tantalum niobium vanadium oxide TaNb₂VO₁₀ [Pm]; PBE+U; electron effective mass: 0.98 m0